Calculated properties

- surface reaction Mo(N(CH3)2)4(ads) → Mo(CH3NCH2)(N(CH3)2)3(ads) + H(ads) on Mo(110) at a preadsorbed Si coverage of 14.3 nm⁻², surface cell area 1.75 nm²: RPBE//rev-vdW-DF2 (remark: it binds differently on the clean surface; the clean surface's cell may differ in width) change in transition-state energy from the clean surface, with both energies relative to the gas 0.95 eV
- the reaction SiH(CH3)3* → Si(CH3)3* + H* on Ru(0001) precovered with 11.8 Si per nm², 1.02 nm² cell: RPBE//rev-vdW-DF2 (remark: the surface itself rearranges; counts from the reactant's rearranged layer; the clean surface's value is doubtful) change in transition-state energy from the clean surface, with both energies relative to the gas 0.23 eV